Simulation summary

SnAg2SrGe (Imm2) by r2SCAN → lowest optical phonon frequency at Γ (imaginary shown as negative) 60.92 cm-1
C3Ge2Si (P3m1) by HSE06 → computed minimum direct energy gap 4.213 eV
PbMgK2Te4 (I-42m) by PET-OMAD-S (machine-learned potential) → bulk modulus K 17 GPa
Al3TaZr5C3 (Cm) by PBEsol → density of states within about 0.4 eV of the Fermi energy 0.452 states/eV per atom, G_Hill 95.35 GPa, Hill Young's modulus EH 232.4 GPa, frequency of the highest optical mode at Γ in the computed cell 641.5 cm-1, enthalpy of mixing ΔH_mix from the R3m end members Zr2AlC and Ta2AlC -11.33 meV atom⁻¹, isotropic Poisson ratio (VRH) 0.219